Simulation summary

r2SCAN on HSE06 geometries gives C on O's site next to Sc on Hf's site in HfZrO4 (space group Pc) (polar orthorhombic phase, Hf and Zr in alternate (001) planes, charge 0, spin 1/2, on the O site with 2 Hf and 1 Zr at a mean 2.11 Å, about C1 symmetry) (remark: this charge is never the stable one) a combined contribution of all carbon atoms to the net spin magnetisation of 0.60 electrons, a combined contribution of all hafnium atoms to the net spin magnetisation of 0.09 electrons, a combined contribution of all oxygen atoms to the net spin magnetisation of 0.24 electrons, a combined contribution of all scandium atoms to the net spin magnetisation of 0.01 electrons and a combined contribution of all zirconium atoms to the net spin magnetisation of 0.07 electrons.
r2SCAN on HSE06 geometries gives Sc on Si's site next to interstitial F in 4H-SiC (space group P63mc) (4H polytype, charge +1, spin 1/2, on the quasi-cubic site of Si, about Cs symmetry) a combined contribution of all carbon atoms to the net spin magnetisation of 0.86 electrons, a combined contribution of all fluorine atoms to the net spin magnetisation of 0.02 electrons, a combined contribution of all scandium atoms to the net spin magnetisation of 0.09 electrons and a combined contribution of all silicon atoms to the net spin magnetisation of 0.03 electrons.
DD-PBE0 on HSE06 geometries predicts that nickel on a lattice site in diamond (C) (defect charge +1, electron spin 1/2, point symmetry close to C_2v) has a combined contribution of all carbon atoms to the net spin magnetisation of 0.70 electrons and a combined contribution of all nickel atoms to the net spin magnetisation of 0.30 electrons.
DD-PBE0 on HSE06 geometries gives substitutional carbon on the oxygen site adjacent to substitutional calcium on the zirconium site in monoclinic ZrO$_{2}$ (-1 charge state, spin-1/2, at the O site with 3 Zr neighbors at an average distance of 2.09 Å, near-C1 symmetry) a combined contribution of all carbon atoms to the net spin magnetisation of 0.69 electrons, a combined contribution of all calcium atoms to the net spin magnetisation of 0.00 electrons, a combined contribution of all oxygen atoms to the net spin magnetisation of 0.22 electrons and a combined contribution of all zirconium atoms to the net spin magnetisation of 0.09 electrons.